Computed values

## MnFeSi2 in P21, (101) surface
r2SCAN results
surface energy per unit area: 1.93 J/m2

## AuBe2Ru (331) surface in Fm-3m
r²SCAN+rVV10 results
surface energy per unit area: 2.77 J/m2

## IrNb5 (011) surface in Cmmm
r2SCAN results
surface energy per unit area: 2.70 J/m2

## ZrMo7 in P4/mmm, (100) surface
PBEsol results
surface energy per unit area: 2.86 J/m2

## Cs2Te3 (101) surface in Pnma
r2SCAN results
surface energy per unit area: 0.13 J/m2

## GaN2Zr4 (023) surface in Cmcm
r2SCAN results
surface energy per unit area: 1.92 J/m2

## YScSe3 in Pnma, (111) surface
r2SCAN results
surface energy per unit area: 0.71 J/m2

## Co4MgTi3 (0001) surface in R-3m
r2SCAN results
surface energy per unit area: 2.12 J/m2

## NdFeO3 in Pnma, (001) surface
r²SCAN+U results
surface energy per unit area: 1.42 J/m2

## Sr3CrS5 in P63/mcm, (21-30) surface
r2SCAN results
surface energy per unit area: 0.64 J/m2

## La2NiP2 (30-38) surface in P63/mmc, treated as non-magnetic
r2SCAN results
surface energy per unit area: 1.15 J/m2

## GaNdO3 (120) surface in Pnma
r2SCAN results
surface energy per unit area: 1.44 J/m2

## Nb2Co3Ga in P63/mmc, (11-22) surface
r2SCAN results
surface energy per unit area: 2.51 J/m2

## B4Co19Si8 (11-1) surface in C2
r2SCAN results
surface energy per unit area: 2.42 J/m2

## Hf5Sn2 (010) surface in Cmcm
r2SCAN results
surface energy per unit area: 1.14 J/m2

## Al3NiZr2 (01-12) surface in R-3m, treated as non-magnetic
PBEsol results
surface energy per unit area: 2.07 J/m2

## B6V5 (101) surface in Cmmm
r2SCAN results
surface energy per unit area: 3.36 J/m2

## Mg4HgS5 in Cmc21, (100) surface
r2SCAN results
surface energy per unit area: 0.45 J/m2

## Al8CoHf2 (001) surface in P4/mmm, treated as non-magnetic
r2SCAN results
surface energy per unit area: 1.70 J/m2

## K2RuCl6 in C2/m, (31-1) surface
r2SCAN results
remark: perhaps lowered by a distortion
surface energy per unit area: 0.12 J/m2

## BRh6Sn4 (0001) surface in P63/mmc
r2SCAN results
surface energy per unit area: 1.46 J/m2

## As2Ba2Ca (010) surface in Ibam
r²SCAN+rVV10 results
surface energy per unit area: 0.55 J/m2

## Ag2CdSnTe3S in Cm, (130) surface
r²SCAN+rVV10 results
surface energy per unit area: 0.43 J/m2

## GaSSc3 (101) surface in Pnma
r2SCAN results
surface energy per unit area: 1.14 J/m2

## La2O5Zr (100) surface in Pnma
r2SCAN results
surface energy per unit area: 1.01 J/m2

## As2HgO8Ti (010) surface in C2/m
r2SCAN results
surface energy per unit area: 0.59 J/m2

## Mg3Se2Te (101) surface in Cc
r²SCAN+rVV10 results
surface energy per unit area: 0.56 J/m2

## LiNb2B6 in P6/mmm, (20-21) surface
r²SCAN+rVV10 results
surface energy per unit area: 3.16 J/m2

## Ge2Hf (10-10) surface in P6222
r2SCAN results
surface energy per unit area: 1.42 J/m2

## SiTi2 (312) surface in I4/mcm
PBEsol results
surface energy per unit area: 2.43 J/m2

## Sc2Hf3Ge4 in Pnma, (001) surface
r2SCAN results
surface energy per unit area: 1.68 J/m2

## CaIn (312) surface in I4/mmm
r²SCAN+rVV10 results
surface energy per unit area: 0.88 J/m2